{"formula": "TiN", "sg": "Fm-3m, no. 225", "case": "isolated [110] wire in vacuum, 0.98 nm in diameter,, wire stoichiometry Ti₁₂N₁₂, 24-atom 1D unit cell, axial current, 300 K, resolved by projection on spheres around the atoms", "xc": "r2SCAN", "remark": "a lower magnetic state may have been missed; magnetic here, unlike the bulk, perhaps spuriously; very sensitive to the Fermi level", "ballistic conductance projected onto the under-coordinated atoms, normalised to the total [%]": 59.0}
{"formula": "single Cu impurity on a subsurface Ni site 2.0 Å deep in ferromagnetic Ni(111)", "xc": "RPBE on rescaled rev-vdW-DF2 geometries", "remark": "the same calculation in rev-vdW-DF2 missed its lab check on pure metals", "ΔE for host + Cu(s) → host with Cu replacing one Ni + Ni(s, ferromagnetic) [eV]": 0.16, "energy of the impurity at this site relative to the same kind of site 4.0 Å deep (negative means more stable here) [eV]": -0.04}
{"formula": "β-phase Si₃N₄(0001) (areal densities: OH 6.0 nm⁻², NH 6.0 nm⁻²)", "case": "ordered monolayer of the silanetriol C2H8O3Si (O-H* + R-Si(OH)3 → O-Si(OH)2R* + H2O, R = ethyl)", "xc": "optB88-vdW on rev-vdW-DF2 geometries", "remark": "not checked against measurements; the silanes aren't cross-linked; a small difference, which magnifies errors", "reaction energy ΔEr per molecule inserted into the monolayer (from 2.00 to 4.00 molecules/nm², negative if downhill) [eV]": -0.7}
{"formula": "the reaction CH3NH* → CH3* + NH* on Ir(111)", "xc": "r2SCAN+rVV10//rev-vdW-DF2", "remark": "the same calculation in rev-vdW-DF2 missed its lab check", "ETS − EIS, with the adsorbed reactant as initial state [eV]": 1.74}
{"formula": "hydrogen-covered In₀.₂₅Ga₀.₇₅N(0001)", "case": "reaction Mg(C5H5)2(g) + H* → MgC5H5* + C5H6(g) (exchange with a surface group; the molecule's C atom bonds to the surface group's H atom, and the rest of the molecule stays on the surface) at a surface Ga atom, H coverage of 3/4 monolayer, surface supercell of 1.11 nm²", "xc": "transition-state theory on ωB97M-V//r2SCAN+rVV10", "remark": "not checked against measurements; one random arrangement of the alloy; the products lie above the transition state", "log10 of the rate coefficient in s⁻¹ for the barrier crossing out of an intermediate at 700 °C": 4.5, "log10 of the rate coefficient in s⁻¹ for the barrier crossing out of an intermediate at 900 °C": 6.0, "log10 of the rate coefficient in s⁻¹ for the barrier crossing out of an intermediate at 1100 °C": 7.0}
{"formula": "porous organosilicate glass (SiCOH) with two methyl groups to three Si (modelled as Si27C18O45H54)", "case": "one Cl2 molecule, at one cell's lowest site, centred 3.02 Å from the nearest atom of the undisturbed glass, closest contact Cl to O 2.69 Å", "xc": "r2SCAN+rVV10", "remark": "not checked against measurements; the glass is a bond-switching model; for the intact gas, which may also react with the glass", "solution energy E_sol (gas-phase reference, negative = bound) [eV]": -0.46, "vibrational zero-point contribution to the solution energy E_sol [eV]": 0.02}
{"formula": "amorphous SiOCN with 11% H (modelled as Si40O40N18C10H14)", "case": "reaction Si-C + HF → Si-F + H-C of one molecule with one Si-C bond, at one 1.86 Å bond picked as typical, with the attacked Si bonded to 2 O, 1 N and 1 C, and the leaving C to 2 H and 2 Si at angles of 109°, 110° and 112° to the bond", "xc": "PBE0-D3(BJ) on r2SCAN+rVV10 geometries", "remark": "the same calculation in r2SCAN+rVV10 missed its lab check on reaction energies; the glass is a bond-switching model", "product-state energy with the free molecule plus empty glass as the zero of energy (negative = more stable) [eV]": -0.51}
{"formula": "bare Ru(0001)", "case": "reaction PhPO3H2 → C6H6O3P* + H* (by O-H scission; PhPO3H2 = phenylphosphonic acid), 1.01 nm² cell", "xc": "r2SCAN+rVV10", "remark": "this method missed its lab check on barriers", "activation barrier from the adsorbed state [eV]": 0.22, "transition-state energy referenced to the reactants at infinite separation [eV]": -3.63}
{"formula": "amorphous TiO2 with 4.1 OH per nm²", "case": "reaction [C2H5O]* + Ru(tmm)(CO)3 → [C2H5O]Ru(tmm)(CO)2* + CO (Ru(tmm)(CO)3 = tricarbonyl(trimethylenemethane)ruthenium) at a full inhibitor layer of ethanol (bound by EtOH + OH* → C2H5O* + H2O; 4.1 per nm²), less one molecule per cell,, 1.46 nm² cell", "xc": "rev-vdW-DF2//r2SCAN+rVV10", "remark": "not checked against measurements; one patch of a glass that a learned potential made", "ΔEr for forming the adsorbed products from the non-interacting reactants [eV]": 0.55, "ΔEr for non-interacting reactants going to non-interacting products [eV]": 0.69}
{"formula": "amorphous 1:1:2 indium-gallium-zinc oxide", "case": "O atom (bonded to 1 In, 1 Ga and 1 Zn; 2.63 Å from the defect) at interstitial H (charge -1; as a hydroxyl; nearest metals Ga at 2.4 Å, In at 2.6 Å, Zn at 2.9 Å, Ga at 3.1 Å and Ga at 3.3 Å)", "xc": "LAK on r2SCAN geometries", "remark": "such values missed their lab check; a learned potential made the glass; metals trap two of the electrons, and in HSE06 such forms are almost never as stable as charge +1; includes a lasting rearrangement of the glass", "electric quadrupole coupling constant C_Q of the O-17 nucleus [MHz]": 5.53}
{"formula": "amorphous In2O3", "case": "In atom (neighbours O at 2.08, 2.11, 2.14, 2.16 and 2.24 Å; nearest metal In at 3.27 Å; 2.74 Å from the defect) at interstitial H (charge +1; as a hydroxyl; nearest metals In at 2.7 Å, In at 2.7 Å, In at 2.7 Å, In at 2.8 Å and In at 2.9 Å)", "xc": "HSE06 on r2SCAN geometries", "remark": "such values missed their lab check, which had only other elements; a learned potential made the glass", "nuclear quadrupole interaction constant C_Q(¹¹⁵In) [MHz]": 84, "asymmetry parameter η of the electric field gradient tensor": 0.63}
{"formula": "cubic Y₂O₃", "case": "W interstitial", "xc": "r2SCAN with HSE06 band edges", "remark": "a lower state may be missing; an unsure finite-size correction; a charge may not be stable; such peaks were too low in GaN", "PL peak position for radiative hole capture by the +2 charge state [eV]": 2.27}